DFT results

HfTaSe (P4/nmm), neutral Se interstitial, 24-atom cell; rVV10; DOS within ~0.4 eV of E_F: 0.372 states/eV per atom
YAgS2 (yttrium silver sulfide) (P212121, orthorhombic), As substitutional on S (site 2 of 2), 1 in every 16 substituted; PBEsol; substitutional energy: 2.43 eV
intermetallic Sc6InGa5 (Immm, orthorhombic), neutral Sc-on-Ga antisite defect (site 1 of 3), 24 atoms per supercell; r²SCAN; average outward displacement of the defect's nearest neighbors: 0.153 Å; largest displacement of a host atom: 0.236 Å
BaSrMgAs2 (barium strontium magnesium arsenide) (Cmc21, orthorhombic), (010) slab, t_film = 17.3 Å; HISS+SOC (remark: doubtful: it includes the strain energy of another functional's geometry); surface energy per unit area: 0.70 J m⁻²
HfV2SnS8 (hafnium vanadium tin sulfide) (Pm, monoclinic); rVV10; mean atomic volume: 20.6 A^3/atom
CsHNaP (P3m1, trigonal), Ca substitutional on Na, 1 in every 9 substituted; LDA (remark: doubtful: the moment doesn't fit the electron count, so bands are partly filled on this k-mesh); total spin magnetic moment of the cell: 0.527 μ_B; largest local spin magnetic moment μ_spin: 0.031 μ_B
Cs2Fe4P3Sb (Amm2, orthorhombic); HISS; calculated E_gap: 0.00 eV
(001) intermetallic Mg2YPd surface (Cmcm, orthorhombic), t_film = 8.2 Å; r²SCAN; average nearest-neighbor distance: 2.778 Å; film thickness t from the outermost nuclear positions: 7.240 Å; minimum distance between any two atoms: 2.673 Å
intermetallic Au5Ag2Zn5 (C2/m, monoclinic); r²SCAN; DOS within ~0.4 eV of E_F: 0.274 states/eV per atom
(101) intermetallic LaSc5Zn4 surface (P4/mmm, tetragonal), t_film = 6.5 Å; LDA (remark: doubtful: it includes the strain energy of another functional's geometry); surface energy per unit area: 1.54 J m⁻²
intermetallic Sr3Ga3Al2 (P21/m, monoclinic), neutral Ga-on-Al antisite defect, 32 atoms per supercell; HSE06; DOS within ~0.4 eV of E_F: 0.278 states/eV per atom
intermetallic Mg15Mn (P-6m2, hexagonal), Zn substitutional on Mg (site 2 of 5), 1 in every 30 substituted; r²SCAN; DOS within ~0.4 eV of E_F: 0.393 states/eV per atom; spin polarization near the Fermi level: -12.26 %; total spin magnetic moment of the cell: 8.279 μ_B; largest local spin magnetic moment μ_spin: 4.393 μ_B
(010) intermetallic CoCu5Al4 surface (C2/m, monoclinic), t_film = 5.9 Å; HSE06; net magnetic moment μ: 0.19 μB/atom
K4BeAs2 (R-3m), Te substituting for As, 1 in 8; r2SCAN+SOC (remark: doubtful: it includes the strain energy of another functional's geometry); substitutional energy: 0.17 eV
(10-10) δ-Al3Pd2 surface (P-3m1, trigonal), t_film = 18.2 Å; HSE06 (remark: doubtful: it includes the strain energy of another functional's geometry); surface energy per unit area: 1.91 J m⁻²
PbCd3Se2Te2 (Amm2), (010) surface, 15.1 Å film; HSEsol; calculated E_gap: 1.96 eV
In6HgTe4 (indium mercury telluride) (P-1, triclinic); r²SCAN; mean atomic volume: 31.3 A^3/atom
AsFe2NSr (Cmcm, orthorhombic); PET-OMat-S (machine-learned potential); formation energy from the elements: -0.52 eV atom⁻¹
Ba3SbO6 (R-3), neutral O interstitial, 30-atom cell, from the pure elements; PBEsol; E_f: -0.08 eV
(010) monoclinic wolframite-type copper tungstate surface (P2/c, monoclinic), t_film = 11.0 Å; r²SCAN (remark: not the ground state); surface energy per unit area: 0.95 J m⁻²
In7P2As4Sb (P1); HSE06 (remark: doubtful: the run may have ended in a false, metastable or unconverged electronic or spin state); calculated widest gap in the density of states around E_F: 0.213 eV
(101) intermetallic TaMn5Al4 surface (P4/mmm, tetragonal), t_film = 11.7 Å; HSE06; DOS within ~0.2 eV of E_F: 0.298 states/eV per atom; spin polarization near the Fermi level: -2.68 %; largest local spin magnetic moment μ_spin: 4.233 μ_B
intermetallic W6Mo (I4/mmm, tetragonal); TASK; DOS within ~0.2 eV of E_F: 0.409 states/eV per atom
LuPo2Tl (R-3m, rhombohedral); HSE06; calculated direct gap E_g,dir: 1.202 eV; hole conductivity effective mass (directional harmonic mean): 0.148 mₑ
intermetallic WPd5Pt3 (Imm2, orthorhombic); rSCAN (remark: doubtful: it includes the strain energy of another functional's geometry); formation energy from the elements: -0.17 eV atom⁻¹
In5As3S3 (Pm), neutral S vacancy (2-fold site), 33-atom cell, from the pure elements; r2SCAN+rVV10; E_f: 1.38 eV
Nb3Si2 (niobium silicide) (P4/mbm, tetragonal), (100) slab, t_film = 13.4 Å; r2SCAN-L; work function: 4.18 eV
Na2IrO4 (sodium iridium oxide) (C2/m, monoclinic); vdW-DF-cx; calculated E_gap: 0.00 eV
MoPt4 (I4/mmm), Ag substituting for Pt (next to 12 Pt), 2.78% Ag; optPBE-vdW; DOS within ~0.4 eV of E_F: 0.982 states/eV per atom
ScAgCr2O8 (I-4m2); HSE06; calculated E_gap: 2.02 eV
(100) Cd5S3SeTe surface (Imm2, orthorhombic), t_film = 6.4 Å; PBEsol; valence band maximum below the vacuum level: 5.31 eV
MgHgS2 (magnesium mercury sulfide) (I-42d, tetragonal), As substitutional on S, 1 in every 16 substituted; N12; calculated occupied-unoccupied gap: 0.000 eV